First-principles data

According to rSCAN, altaite (lead telluride) has a K_0 of 42 GPa. As measured, it has a bulk modulus of 40.85 GPa (rock salt, single crystal, from stiffness constants).
At the GGA-PBEsol level, ScInN2 (space group P4/mmm, #123) (+1% [110] uniaxial strain, lateral dimensions fixed) shows a strain energy E_s of 1.090 meV per atom and a uniaxial stress (+ tensile, − compressive) of 3.189 GPa.
At the LDA level, GeSi3 (space group Pmn21, #31) ((001) plane strained biaxially by -0.75%) shows a strain energy E_s of 1.224 meV per atom and an average in-plane normal stress (+ tensile, − compressive) of -1.317 GPa.
At the MS2 level, BaPd2P2 (space group P4/mmm) shows a calculated energy gap of 0.00 eV.
At the r²SCAN+rVV10 level, selenium (space group P3121, #152) (remark: doubtful: it relaxed to a cell whose proportions differ from the given one's by over 8%) shows an electron band mass of 0.20 m_e.
At the PET-OMat-S (machine-learned potential) level, HfTi3O8 (space group C222, #21) ((001) plane strained biaxially by -1%) shows a strain energy E_s of 1.578 meV per atom and an average in-plane normal stress (+ tensile, − compressive) of -2.038 GPa.
According to LDA, AlBN2 (space group P-4m2) (-3.6% biaxial strain in the (001) plane, other dimensions held) has a strain energy E_s of 44.05 meV per atom and an average in-plane normal stress (+ tensile, − compressive) of -26.51 GPa.
According to revPBE+D3(BJ), a two-dimensional structure of Bi3SbTe6 (uniaxial strain ε_xx = +1.2%, x ∥ shortest lattice vector) has an electron affinity (EA) of 4.25 eV.
At the revPBE level, HfGeO4 (space group P-4m2) (remark: doubtful) shows a reciprocal of the direction-averaged inverse hole effective mass of 1.676 m_e.
At the GGA-PBE level, AuGaOS (space group P3m1, #156) (lattice parameters set to AgGaOS values) (remark: doubtful) shows an average v_F of 2.258 10⁵ m/s.
According to GGA-PBE, HfTlAlBi2 (space group P-4m2, #115) has a mean atomic volume of 33.1 Å³/atom.
According to GGA-PBE, Pt5InP (space group P4/mmm, #123) ((110) plane strained biaxially by +1%) has an out-of-plane strain normal to (110) of -0.688 %.